Y2Pt9Zn intermetallic [P4/mmm] by r²SCAN -> DOS at the Fermi level (SOC included) 0.71 per eV per atom, cohesive energy with SOC 5.44 eV per atom
Ca3LiO6Sb [R-3c] by r2SCAN shifted to the HSE06 gap -> long-wavelength refractive index 1.81, optical dielectric constant 3.28, refractive index at 589 nm 1.84, optical anisotropy Δn in the long-wavelength limit 0.005, birefringence value (Δn) at λ = 589 nm 0.006, ν_d 48
Ag3ThBr2Cl6 [C2/m] by r2SCAN+rVV10 -> reflectance (λ = 450 nm) 11 %, reflectance (λ = 550 nm) 10 %, reflectance (λ = 633 nm) 8 %, reflectance (λ = 650 nm) 8 %
La3Ni2Ga2 intermetallic [Pbcm] by r²SCAN -> Ga 4s electron count per atom (filled states) 1.2, barycentre of the filled part of the Ga 4s band referenced to the Fermi energy -6.34 eV, Ga 4p electron count per atom (filled states) 2.3, barycentre of the filled part of the Ga 4p band referenced to the Fermi energy -1.84 eV
HNdOSe [P21/m] by r2SCAN shifted to the HSE06 gap -> refractive index at 589 nm normal to the ab plane 2.20, refractive index along the b axis at 589 nm 2.25, refractive index along the a axis at 589 nm 2.54
AgAsIrO6 [P-31c] by r²SCAN -> zz component of the Ag electric-field-gradient tensor in its principal axis system 1.84 ×10²¹ V/m², asymmetry parameter η of the Ag EFG tensor 0.63, zz component of the As electric-field-gradient tensor in its principal axis system 2.55 ×10²¹ V/m², asymmetry parameter η of the As EFG tensor 0.06, As quadrupolar coupling constant C_Q (absolute value) 19.2 MHz, As NQR frequency ν_NQR (highest line) 9.60 MHz
palladium gold telluride (Pd3AuTe8) [C2/m] by r2SCAN+rVV10 -> minimum Pd–Te interatomic distance 2.71 Å, minimum Au–Te interatomic distance 2.78 Å
gadolinium copper oxide (GdCuO2) [R-3m] by r2SCAN shifted to the HSE06 gap -> refractive index at 589 nm (E ⊥ c) 2.24, refractive index along the c axis at 589 nm 2.07
FrCl5 [C2/m] by r2SCAN+rVV10 -> nearest-neighbour Cl–Cl distance 2.06 Å, minimum Fr–Cl interatomic distance 3.58 Å
cesium cerium actinium telluride (Cs3Ce2AcTe6) [C2/m] by HSE06 -> computed direct band gap 2.66 eV
SrLa2In6 [P6/mmm] by r²SCAN -> La 5d electron count per atom (filled states) 2.2, barycentre of the filled part of the La 5d band referenced to the Fermi energy -1.80 eV, La 4f electron count per atom (filled states) 0.1, barycentre of the filled part of the La 4f band referenced to the Fermi energy -1.29 eV, In 5s electron count per atom (filled states) 1.1, barycentre of the filled part of the In 5s band referenced to the Fermi energy -6.02 eV
silver copper palladium oxide (AgCuPdO4) [Imma] by r²SCAN -> minimum Cu–O interatomic distance 1.91 Å, minimum Pd–O interatomic distance 2.01 Å, minimum Ag–O interatomic distance 2.17 Å
Hf2Al intermetallic [I4/mcm] by r²SCAN -> CIELAB lightness L* 75, a* -5, color parameter b* -1, CIELAB chroma C* 5
potassium manganese chloride (K3Mn2Cl7) [I4/mmm] by r2SCAN+U+rVV10 -> K/μ 2.19, longitudinal speed of sound 4.35 km/s, transverse wave speed c_T 2.32 km/s, Debye-averaged speed of sound 2.59 km/s, Debye characteristic temperature 259 K, κ_min 0.56 W/(m K)
calcium ruthenium oxide (Ca3Ru2O7) [P2/c], 99Ru Mössbauer spectrum by r²SCAN -> isomer shift (IS) at the Ru site relative to Ru metal -0.27 mm/s, Ru quadrupole coupling constant 0.18 mm/s, zz component of the Ru electric-field-gradient tensor in its principal axis system 2.32 ×10²¹ V/m², asymmetry parameter η of the Ru EFG tensor 0.61
Ca6Ir2Ag intermetallic [Immm] by r²SCAN -> nearest-neighbour Ir–Ir distance 2.58 Å, minimum Ca–Ir interatomic distance 2.83 Å, minimum Ir–Ag interatomic distance 2.90 Å, minimum Ca–Ag interatomic distance 3.23 Å
ScGa3 intermetallic [R-3m] by r²SCAN -> real part of the relative permittivity at 633 nm -10, imaginary dielectric function ε_2(633 nm) 41
scandium iridium silicide (Sc3Ir4Si4) [Immm] by r²SCAN -> electronic density of states at the Fermi level N(E_F) 0.36 per eV per atom
C14H19NO [P21] by r2SCAN+rVV10 -> E(VB) − E(VB−1) 0.00 eV
LaSc3Pt2 intermetallic [Pmc21] by r²SCAN -> electronic density of states at the Fermi level N(E_F) 0.59 per eV per atom
LaO6TeTi [P312] by r²SCAN -> Te 5s electron count per atom (filled states) 1.1, barycentre of the filled part of the Te 5s band referenced to the Fermi energy -10.29 eV, Te 5p electron count per atom (filled states) 1.4, barycentre of the filled part of the Te 5p band referenced to the Fermi energy -7.60 eV, O 2p electron count per atom (filled states) 4.9, barycentre of the filled part of the O 2p band referenced to the Fermi energy -4.82 eV
C3H6N8O [P21/c] by r2SCAN+rVV10 -> average electron effective mass 43.00 m_e
barium chromium oxide (Ba2CrO5) [C2/m] by r²SCAN -> average Bader volume per Ba atom 25.8 Å3, average Bader volume per Cr atom 7.3 Å3, average Bader volume per O atom 17.3 Å3
copper zinc chromium telluride (CuZnCr4Te8) [F-43m] by r2SCAN+rVV10 -> Cu 3d electron count per atom (filled states) 9.8, barycentre of the filled part of the Cu 3d band referenced to the Fermi energy -2.42 eV, Zn 3d electron count per atom (filled states) 10, barycentre of the filled part of the Zn 3d band referenced to the Fermi energy -7.47 eV, Cr 3d electron count per atom (filled states) 4.9, barycentre of the filled part of the Cr 3d band referenced to the Fermi energy -2.16 eV